First-principles data

formula & symmetry & case & functional & remark & result \\
\hline
adsorbed 3-atom Pd cluster on hydroxylated monoclinic-phase HfO2(-111) carrying 2.3 terminal and 2.3 bridging OH per nm² & - & lowest form found, unreacted with the surface & r2SCAN+rVV10 & this method missed its lab check & Eb = [n E_adatom/slab − E_cluster/slab − (n − 1) E_slab]/n -0.15 eV; energy to remove one atom from the cluster as an isolated adatom -0.10 eV; average energy per atom needed to remove all atoms of the cluster from the surface to vacuum as free atoms 2.58 eV \\
Eu-doped polar orthorhombic HfO2 (Pca2₁) with Eu on 12.5% of cation sites and charge-compensating vacancies on 3.12% of O sites & - & stress-free, one quasi-random Hf28Eu4O62 cell, uniform polarization reversal with oxygen crossing the cation planes, through Pbcm & r2SCAN+rVV10 & - & average anion displacement relative to the cations 0.754 Å; Z* of an anion averaged over its travel -2.02 e \\
amorphous In-Ga mixed oxide with a molar In-to-Ga ratio of 1:5 & - & Ga atom (bonded to 4 O; 3.76 Å from the defect) at an O vacancy holding two H (charge +2; as one H on metal and a hydroxyl; the missing O was bonded to 3 Ga; nearest metals Ga at 1.9 Å, Ga at 1.9 Å, Ga at 3.1 Å, Ga at 3.8 Å and Ga at 3.9 Å) & LAK on r2SCAN geometries & such values missed their lab check; a learned potential made the glass; the sign means little, as η is near 1 & ⁷¹Ga quadrupolar coupling constant C_Q -18.2 MHz \\
bare Al(100) following sulfur adsorption, 18.9 × 10¹⁴ cm⁻² S added & - & reaction S(g) → S(surface), 1.27 nm² cell & r2SCAN+rVV10 & this method missed its lab check; a rebuilt layer, which a real surface needn't reach & mean differential reaction energy over the range from zero to this coverage -5.12 eV \\
bilayer of α-In2Se3-type Al2Se3 (fourfold side up) on α-In2Se3-type Al2Se3 (fourfold side down) sliding from AbBcA BcAaB to AbBcA CaBbC stacking & - & sites lettered from the bottom, anions in capitals & optB86b-vdW & not checked against measurements & in-plane lattice constant held at the single-layer value 3.761 Å \\
initially bare GaN(10-10), after adsorbing 8.1 Cl per nm² & - & reaction Cl(g) → Cl(surface), 0.99 nm² cell & RPBE//r2SCAN+rVV10 & not checked against measurements; a rebuilt layer, which a real surface needn't reach & mean differential reaction energy over the range from zero to this coverage -2.49 eV \\
In-Ga-Zn oxide (amorphous, 3:1:1 metal atomic ratio) & - & Zn atom (bonded to 4 O at 1.93 to 2.00 Å), defect-free, quenched sample 6 & HSE06 on r2SCAN geometries & such values missed their lab check; a learned potential made the glass & nuclear quadrupole coupling constant C_Q of ⁶⁷Zn -6.0 MHz \\
β-Si3N4(0001) functionalized with NH2 at 6.0/nm² and NH at 6.0/nm² & - & band of the bend of NH bonded to two Si (the 3rd highest in wavenumber of 3 such; one mode per cell) at the reacting site after the step N-HfCl3* + NH3 → N-HfCl2(NH2)* + HCl (earlier: HfCl4 binds at N-H and loses Cl as HCl), 1.5 nm² cell & rev-vdW-DF2 & such values missed their lab check in r2SCAN+rVV10; the product may have lower forms; less sure, as it couples to atoms that were held & harmonic vibrational frequency 698 cm-1 \\
reaction AlH3(N(CH3)3)* → AlH2(N(CH3)3)* + H* on Al/Ir-terminated IrAl(110) precovered with 2.9 PF3 per nm² & - & 1.02 nm² cell & rev-vdW-DF2 & this method missed its lab check on clean surfaces' barriers; a bond is so stretched that an adsorbate may be little more than its pieces; it may split as it lands & energy barrier for the surface reaction from the adsorbed initial state 0.19 eV \\
AlN (aluminium nitride) & - & carbon–magnesium complex (CN–MgAl), charge -1, spin 1/2, about C3v symmetry, nucleus: Al with 3 N at 1.89 to 1.92 Å and 1 C at 1.91 Å, 1.91 Å from the atom with the most spin, mean of 3 alike & HSE06 & the isotropic part lacks core polarization & ²⁷Al isotropic hyperfine coupling constant -29.2 MHz; ²⁷Al anisotropic hyperfine constant b (A∥ = a + 2b) 1.88 MHz \\
Ge self-diffusion along the Σ9 (221)[1-10] symmetric tilt grain boundary in diamond-cubic Ge & - & charge 0 & r²SCAN & not checked against measurements; a filled level lies in the conduction band, so the defect's own charge may not be the cell's & activation energy difference relative to bulk diffusion, along the easiest direction 0.02 eV \\
Ti (titanium) & #194 & Al solute atom at an Ti lattice site near the I2 SF on (0001) & RPBE on r2SCAN geometries & not checked against measurements & segregation energy at the site closest to the fault plane (negative = bound) -0.188 eV \\
GaAs (gallium monoarsenide) & - & carbon–lithium complex (C_As–Li_i), charge 0 & r²SCAN & such values missed their lab check; one k-point can split like atoms by about 0.3 eV & ΔEB(As 3d) relative to the perfect crystal (initial state, mean of 3 atoms 3.1 Å from the defect centre) 0.05 eV; ΔEB(As 3d) relative to the perfect crystal (initial state, mean of 4 atoms 4.1 Å from the defect centre) -0.03 eV \\
PbF2(111) in the β phase & - & reaction Pb(Me2amd)* + F* → Pb vacancy + PbF(Me2amd)(g) (Me2amd = N,N'-dimethylacetamidinate) at a top Pb atom (originally bonded to 7 F), 1.35 nm² cell & RPBE//r2SCAN+rVV10 & not checked against measurements; may include a rearrangement of the surface; the vacancy's form may be peculiar to r2SCAN+rVV10 & energy change on desorption of the etch product 0.77 eV \\
monoclinic gallium sesquioxide & - & interstitial aluminum (Al_i), charge +3, no free-carrier scattering, 1e20 defects/cm³, 300 K, relaxation-time approximation & r2SCAN + T-matrix and Boltzmann transport & this method missed its lab check on dopants that give free carriers; the defect's scattering is probably a little low & phonon frequency at 50% cumulative lattice thermal conductivity 1.7 THz; MFP below which phonons contribute 50% of the lattice thermal conductivity 97 nm \\
BaTiO3-based perovskite alloy with 3 Y on the Ba sublattice and 3 Al on the Ti sublattice per 8 formula units & - & one quasi-random cell, stress-free, space group P1, pseudocubic axes a ≤ b ≤ c & LDA & not checked against measurements & a-axis length 3.838 Å; cell length b 3.851 Å; c-axis lattice constant 3.863 Å; V_cell/Z 57.11 Å3 \\
Zr_1 on Cu(110) & - & - & r2SCAN+rVV10 & the adatom is metastable, as it's lower once it enters or rearranges the surface & ΔE for adatom–surface atom exchange -0.666 eV \\
α-cristobalite SiO2(101) with a single-silanol density of 4.9 nm⁻² & - & band of the antisymmetric C-H stretch of CH3 bonded to N (the lower in wavenumber of 2 such; 5 modes per cell) at the reacting site after the step Hf-O-H* + Zr(NMe2)4 → Hf-O-Zr(NMe2)3* + HNMe2 (earlier: HfCl4 binds at O-H and loses Cl as HCl, then H2O replaces the grafted group's Cl with OH, releasing HCl (three times)), 1.6 nm² cell & r2SCAN+rVV10 & such values missed their lab check in r2SCAN+rVV10; the product may have lower forms & minimum harmonic wavenumber among the band's modes 2968 cm-1; highest harmonic normal-mode frequency within the band 2987 cm-1 \\
anatase TiO2 with 3 B for Ti and 1 interstitial B in 16 formula units & - & lowest arrangement found, stress-free, space group P1, the ideal anatase cell's axes a ≤ b & LDA & the same calculation in r2SCAN+rVV10 missed its lab check & soft-mode frequency ωs in the a direction 307 cm-1; frequency of the soft mode polarized along b 438 cm-1; soft TO mode frequency for E ∥ c 360 cm-1; fraction of the a-axis ionic permittivity due to the soft mode 0.09; ratio of the soft-mode dielectric strength to the ionic permittivity along b 0.09; fraction of the c-axis ionic permittivity due to the soft mode 0.12 \\
gaseous Re(CH3)Cl4 & - & - & ωB97M-V//ωB97X-D3(BJ) & - & ground-state spin multiplicity (2S+1) 3 \\
the reaction Ni(iPr-dad)* → Ni(CH3CH(CH3)NCHCHNC(CH3)CH3)* + H* on Ni/Si-terminated NiSi(010) (axes b < a < c) & - & iPr-dad: 1,4-diisopropyl-1,4-diazabutadiene & harmonic transition-state theory on optB88-vdW//rev-vdW-DF2 & the same calculation in rev-vdW-DF2 missed its lab check on barriers & log10 kb (s⁻¹ per site, unit coverages) at 300 °C 6.3 \\
one Cl atom on suspended h-BN monolayer with a four-atom hole around a removed N and its three neighbours, 6 rim dangling bonds each capped by one H & - & - & rev-vdW-DF2 on r2SCAN+rVV10 geometries & barely checked against measurements & adsorption energy E_ads at the most favourable site (referenced to the free atom, positive means bound) 1.03 eV; deepest-site energy referenced to half the gas-phase Cl2 energy, negative if favorable 0.38 eV; ΔE_trap at the deepest site (relative to a pristine-sheet adatom, negative if trapped) -0.29 eV \\
ZrAl3 & I4/mmm & D023 structure, in tension along [110], other stresses relaxed & r²SCAN & not checked against measurements & engineering tensile strain at peak stress 17.5 % \\
Sn on W's site beside an adatom of H in free-standing monolayer 2H-WS2 & - & - & HSE06 & the same atoms are lower as another defect; such sites, shapes and spins missed their lab check & nearest-neighbor Sn–S distance in charge state -1 2.43 Å; Bader charge on Sn (q = -1) 1.58 e; nearest-neighbor H–S distance in charge state -1 1.35 Å; height of the H atom above the outermost atomic plane (q = -1) 1.10 Å; Bader charge on H (q = -1) 0.01 e \\
one F atom on free-standing monolayer h-BN with a 21.8° tilt boundary of pentagons and heptagons, with N-N bonds & - & the relaxed defect's two sides differ, and one is called the upper, where it lands from above & HSE06-D3(BJ) on r2SCAN+rVV10 geometries & - & net spin magnetisation 1 Bohr magnetons \\
N_O point defect close to the interface of amorphous Al2O3 on amorphous InGaZn4O7 & - & 0.3 Å into the amorphous Al2O3 from interface 1, at a site bonded to 1 Al + 1 Ga + 2 Zn & HSE06 & one site in one model & total spin magnetisation in charge state +5 0.00 Bohr magnetons; minimum bond length at the N atom (N–O bond), charge state +5 1.224 Å; intrinsic atomic orbital (IAO) partial charge of N in charge state +5 0.37 e \\
Au(111) with no preadsorbed species & - & band of the symmetric C-H stretch of CH3 bonded to Si (3 modes per cell) at the reacting site after the step SiMe3(NMe2) → SiMe3* + NMe2*, 1.2 nm² cell & PBEsol & such values missed their lab check in r2SCAN+rVV10; the real surface's full reconstruction is left out; the product may have lower forms & intensity-weighted mean harmonic frequency 2927 cm-1 \\
hexagonal La2O3 & P-3m1 & Si on La's site next to Zr on La's site, charge +2, C1 but nearly Cs symmetry, local vibrational mode: the 3rd highest of 4 found about its light atoms, mainly a stretch of O-Si & r²SCAN & its lab check passed, but had no case like this & harmonic frequency 818 cm-1; wavenumber ν̃ in the harmonic approximation (Si-30 replacing Si-28 on the defect's Si site) 814 cm-1; ¹⁸O-labelled mode wavenumber in the harmonic approximation (label replacing one ¹⁶O at 1.67 Å from the Si of the defect) 790 cm-1 \\
InGaZnO4 & P2/m & Li on Zn's site next to W on In's site, Ga and Zn ordered in rows, charge +1, spin 1/2, on the In site with 6 O at a mean 2.19 Å, about C1 symmetry, nucleus: Ga with 5 O at 1.84 to 2.11 Å, 3.6 Å from the atom with the most spin & PBEsol on HSE06 geometries & sensitive to the k-mesh; the isotropic part lacks core polarization & Fermi contact term for ⁶⁹Ga 23.1 MHz; Ga-69 dipolar hyperfine constant A_dip (A∥ = A_iso + 2A_dip) 1.42 MHz \\
amorphous CaMgSi2O6 & - & one N2 molecule, at one cell's lowest site, centred 1.94 Å from the nearest atom of the undisturbed glass, closest contact N to Mg 2.33 Å, at rest & r2SCAN+rVV10 & a learned potential made the glass; bonds of the glass change & q_Bader(molecule) -0.10 e; intramolecular bond distance 1.112 Å; maximum displacement magnitude among the glass matrix atoms 0.83 Å; ΔE_strain of the amorphous host 0.44 eV \\
In-Ga-Zn oxide (amorphous, 4:1:1 metal atomic ratio) & - & In atom (bonded to 5 O; 3.40 Å from the defect) at interstitial H (charge +1; as a hydroxyl; nearest metals Zn at 2.5 Å, In at 2.6 Å, In at 2.6 Å, In at 3.3 Å and Zn at 3.4 Å) & LAK on r2SCAN geometries & such values missed their lab check, which had only other elements; a learned potential made the glass & indium-115 quadrupolar coupling C_Q -198 MHz \\
Ru(0001) with no preadsorbed species & - & band of the Ru-O stretch of O bonded to C and Ru (2 modes per cell) at the reacting site after the step Cu(acac)2 → Cu(acac)* + acac*, 1.0 nm² cell & r2SCAN+rVV10 & not checked against measurements; the product may have lower forms & integrated IR absorption intensity per cell, polarised along the surface normal 1.4 km/mol \\